Calculated properties

formula, case, functional, remark, ¹⁷O quadrupolar coupling constant C_Q [MHz]
a-InZnO (In:Zn = 1:3), "O atom (bonded to 1 In and 3 Zn; to 2 In and 2 Zn without the defect; 2.03 Å from the defect) at an O vacancy with one H 3.5 Å away (charge -1; as H on metal; the missing O was bonded to 1 In and 3 Zn; the metals nearest to the vacant site are Zn at 1.5 Å, Zn at 2.0 Å, Zn at 2.1 Å, In at 2.1 Å and In at 3.5 Å)", HSE06 on r2SCAN geometries, "such values missed their lab check; a learned potential made the glass; it may ionize in a larger cell; metals trap two of the electrons, and in HSE06 such forms are almost never as stable as charge +1", -0.91